| Crystal | Space group | System | Theory | Remark | Electron work function [eV] | lab value |
|---|---|---|---|---|---|---|
| PbSi₅ | C2/m | (110) surface plane, 3.9 Å thick film | GGA-PBEsol | - | 4.5 | - |
| CoWP | Pnma | (010) surface, 3.8 Å film | GGA-PBEsol | - | 4.6 | - |
| CrCo2Al | Fm-3m | (110) surface, 8.0 Å film | optB86b-vdW | doubtful | 5.0 | - |
| Sn₈AuPt | - | (010)-oriented slab, with a thickness of about 12 Å, orientation given in the ordered crystal's own axes | HSE06 | doubtful: this k-mesh is coarse for a metal | 4.2 | - |
| BaSi₂ (barium disilicide) | P6/mmm | (112̄0) surface plane, 8.2 Å thick film | GGA-PBEsol | - | 3.2 | - |
| CdSnAs₂ (cadmium tin arsenide) | R3̄m | (112̄0) surface plane, 8.0 Å thick film | LDA | - | 4.9 | - |
| ordered In₀.₅Ga₀.₅Bi | P4₂/nmc | (001) surface plane, 14.8 Å thick film | rSCAN | - | 4.6 | - |
| HfTiS2Se2 | P2/m | sheet, 2 layers | GGA-PBE | - | 5.5 | - |
| NiFeBeSi | - | (110)-oriented slab, thickness ≈ 8 Å | GGA-PBEsol | doubtful | 5.1 | - |
| TaB (tantalum monoboride) | Cmcm | (001) surface plane, 7.9 Å thick film | WC | - | 3.7 | TaB (Cmcm): work function 2.89 eV |
| alpha-bismuth | - | (112̄0) surface plane, 13.7 Å thick film | GGA-PBE | - | 4.1 | Bi (R-3m): work function 4.32 eV (photoelectric) |
| dhcp aluminum | - | (0001) surface plane, 7.1 Å thick film | GGA-PBE | - | 3.8 | Al (Fm-3m): work function 4.24 eV (298 K, contact potential difference) |